Calculations on germanium carbide (GeC) (R-3m, rhombohedral) (+1% uniaxial strain along [1-100]) with DFT-PBEsol yield a unit cell dimension c of 16.38 Å, a D_calc of 5.654 g/cm3, an average distance from each atom to its closest neighbor of 1.781 Å, a shortest Ge–neighbor distance in the first coordination shell of 2.005 Å, a maximum distance from Ge to its first-shell neighbors of 2.013 Å and a ⟨ε_⊥⟩ of -0.135 %.

Calculations on Ti2Ga (P63/mmc, hexagonal) (-4.5% biaxial strain in the (0001) plane, other dimensions held) with DFT (LDA) yield a DOS within ~0.2 eV of E_F of 0.905 states/eV per atom, an E(ε) − E(0) of 78.74 meV/atom and a mean in-plane stress σ_∥ (positive = tensile) of -20.94 GPa.

Calculations on WC-type NbN (P-6m2) with DFT-PBEsol (remark: without LO-TO splitting) yield an ω_max(Γ) of 548 1/cm.

With DFT (r2SCAN), we obtain for Zr2Mo2CN (I-4m2) (remark: without LO-TO splitting) an ω_max(Γ) of 658 1/cm.

Calculations on BAlPSb (P3m1, trigonal) with DFT-PBEsol (remark: without LO-TO splitting) yield an ω_max(Γ) of 660 1/cm.

Calculations on ScAu2 (I4/mmm, tetragonal) with DFT-PBEsol yield a bulk modulus B_0 of 139 GPa.

Calculations on ordered In0.5Ga0.5N (P3m1, trigonal) with PBEsol on HSE06 bands + spin-orbit coupling yield a direction-averaged μ_e at 300 K of 1781 cm2/V·s, an in-plane (basal) electron mobility at 300 K of 1708 cm2/V·s, an electron mobility along the c axis at 300 K of 1925 cm2/V·s, a μ_h (300 K, directional average) of 49.24 cm2/V·s and a μ_h,ab (300 K) of 57.17 cm2/V·s.

Calculations on AlBNAs (R3m) (-2% uniaxial strain along [0001]) with PBE+rVV10L yield an atomic volume of 12.4 Å³/atom.